Calculated properties

## single Co adatom on Si(100)-(2×1), with one NH2 and one H on each dimer, and every NH2 on the same side of the row, surface reactions not excluded
r2SCAN+rVV10 results
remark: this method missed its lab check; an atom lies within the surface; it reacts with the surface, and a lower structure may well be missing
binding energy against the free atom (positive if bound): 3.73 eV

## one adsorbed Ti atom on the bare (10-10) surface of AlN, unreacted adsorbed state
r2SCAN+rVV10 results
remark: this method missed its lab check
binding energy against the free atom (positive if bound): 3.65 eV

## single Ni atom adsorbed on Cu(100), unreacted adsorbed state
r2SCAN+rVV10 results
remark: this method missed its lab check
binding energy against the free atom (positive if bound): 3.43 eV

## Pd/TiN(111) (Ti-terminated, clean), single adatom, unreacted adsorbed state
r2SCAN+rVV10 results
remark: this method missed its lab check; the program warned about an electronic state; the slab's magnetism may be an artefact
binding energy against the free atom (positive if bound): 5.01 eV